Simulation summary

crystal  case  theory  remark  result
4-atom niobium cluster supported on hydroxylated α-Al2O3(0001) bearing 15.3 bridging OH per square nanometre  lowest-energy structure found, unreacted with the surface  rev-vdW-DF2  the same calculation in r2SCAN+rVV10 missed its lab check; rests on an intact structure that is metastable against reacting with the surface; the program warned about an electronic state  E_b/n relative to isolated gas-phase atoms (positive = bound) 4.38 eV
a 4-atom Fe cluster on monolayer MoTe2  lowest form found, unreacted with the surface  HSE06+D3(BJ)//r²SCAN+rVV10  the same calculation in r2SCAN+rVV10 missed its lab check; rests on an intact structure that is metastable against reacting with the surface; the program warned about an electronic state; the flat form isn't level  E_b/n relative to isolated gas-phase atoms (positive = bound) 1.80 eV; fragmentation energy, N → 2 + 2 atoms, both fragments adsorbed 0.35 eV
Ru_2 cluster supported on bare rutile TiO2(110)  lowest-energy structure found, unreacted with the surface  HSE06+D3(BJ)//r²SCAN+rVV10  the same calculation in r2SCAN+rVV10 missed its lab check; depends on the slab's thickness  E_b/n relative to isolated gas-phase atoms (positive = bound) 2.97 eV
Pd_3 adsorbed on F-covered α-cristobalite SiO2(101) (4.9 F/nm²)  lowest-energy structure found, unreacted with the surface  r²SCAN+rVV10  this method missed its lab check  E_b/n relative to isolated gas-phase atoms (positive = bound) 1.71 eV
clean InP(110) surface with an adsorbed Mn_2 cluster  lowest-energy structure found, unreacted with the surface  r²SCAN+rVV10  this method missed its lab check; an atom lies within the surface; a much lower form may have been missed; rests on an intact structure that is metastable against reacting with the surface; the heaped form may be barely stable, or a saddle  E_b/n relative to isolated gas-phase atoms (positive = bound) 2.60 eV
Nb_6/Gr  lowest-energy structure found, unreacted with the surface  PBEsol  the same calculation in r2SCAN+rVV10 missed its lab check; the program warned about an electronic state  E_b/n relative to isolated gas-phase atoms (positive = bound) 5.28 eV
Sn_2 on ML 1T-PtSe2  lowest-energy structure found, unreacted with the surface  PBEsol  the same calculation in r2SCAN+rVV10 missed its lab check; the program warned about an electronic state  E_b/n relative to isolated gas-phase atoms (positive = bound) 2.37 eV
a 3-atom Nb cluster on bare MgO(100)  lowest form found, unreacted with the surface  rev-vdW-DF2  the same calculation in r2SCAN+rVV10 missed its lab check; the program warned about an electronic state  E_b/n relative to isolated gas-phase atoms (positive = bound) 4.10 eV
monolayer WS2 with an adsorbed Nb_2 cluster  lowest-energy structure found, unreacted with the surface  rev-vdW-DF2  the same calculation in r2SCAN+rVV10 missed its lab check; the program warned about an electronic state  E_b/n relative to isolated gas-phase atoms (positive = bound) 3.79 eV
Sn_4 on ML 1T-SnS2  lowest-energy structure found, unreacted with the surface  PBEsol  the same calculation in r2SCAN+rVV10 missed its lab check; the program warned about an electronic state  E_b/n relative to isolated gas-phase atoms (positive = bound) 3.03 eV
Nb_5 on ML 1T-HfS2  lowest-energy structure found, unreacted with the surface  PBEsol  the same calculation in r2SCAN+rVV10 missed its lab check; the program warned about an electronic state  E_b/n relative to isolated gas-phase atoms (positive = bound) 6.04 eV